CaRuSiSe₅ in Pc by r²SCAN -> formation energy -0.92 eV per atom
Nb₃₃B₆N₁₄(0001) slab in P321 by r²SCAN -> surface energy 2.71 J/m²
Sc2V5Co6Sn2Sb5 in I-4m2, (001) surface by r²SCAN -> surface energy 0.64 J/m²
Co₃Zn(100) slab in Fm3̄m by r²SCAN -> surface energy 1.98 J/m²